First-principles data

Crystal  Symmetry  Functional  r2SCAN molecular adsorption energy of O2 [eV]
Pd3Ag4(110)  Immm, orthorhombic  r²SCAN  -0.68